Calculated properties

Ge1 O16 Ti1 Zr6 in C2, monoclinic, biaxial ε∥ = -1.2%, (001) plane
functional: PBE
orientationally averaged effective hole mass (harmonic average): 1.955 m_0
strain energy: 2.133 meV atom⁻¹
⟨σ∥⟩ (tension positive): -2.377 GPa

NiCu2 in I4/mmm, +0.8% biaxial strain in the (001) plane
functional: MEAM (force field)
atomic volume: 11.6 Å3/atom

Hf4SnPtS12, sheet
functional: HSEsol
calculated Eg: 2.10 eV

WCu in P4/nmm
functional: LAK
atomic volume: 14.4 Å3/atom

β-H₂CdO₂, biaxial ε∥ = -1%, (0001) plane
functional: LDA
strain energy: 0.945 meV atom⁻¹
⟨σ∥⟩ (tension positive): -1.653 GPa

In3P2Sb in I-4m2
functional: PBEsol
atomic volume: 28.2 Å3/atom

As1 N1 Sr3 in Pnma, orthorhombic
functional: PBEsol
orientationally averaged effective hole mass (harmonic average): 0.420 m_0

Li2BiNbO6 in R-3, at 8 GPa
functional: HSE06@PBE
calculated Eg: 3.12 eV

Fe1 O6 Pb2 Ta1 in P4/mmm, tetragonal, at the lattice parameters of Ba₂FeTaO₆
functional: PBE
average nearest-neighbor distance: 2.158 angstrom
⟨dNN⟩ (Pb site, 12-fold coordination): 2.912 angstrom

Ca1 Cd1 Ge1 P2 in P6₃mc, hexagonal, uniaxially strained by +1% along [11-20]
functional: PBEsol
lowest zone-center optical phonon frequency (negative if imaginary): 32.94 cm-1

Co1 Sc1 Ta1 V1 in P4mm, tetragonal, at the lattice parameters of ScTaMnCo
functional: PBEsol
magnetic moment: 0.24 μ_B/atom

S4 Sn1 W1 in Imma, orthorhombic, biaxial ε∥ = +1.5%, (001) plane
functional: PBE
lattice constant a: 6.877 angstrom
unit-cell parameter b: 7.894 angstrom
c: 10.74 angstrom
crystallographic density Dx: 4.909 g/cc
average nearest-neighbor distance: 2.447 angstrom
smallest first-neighbour distance of sulfur: 2.375 angstrom